* cubic DyCu4Hg (space group F-43m), (311) face: DFT-r2SCAN surface energy 1.52 J/m2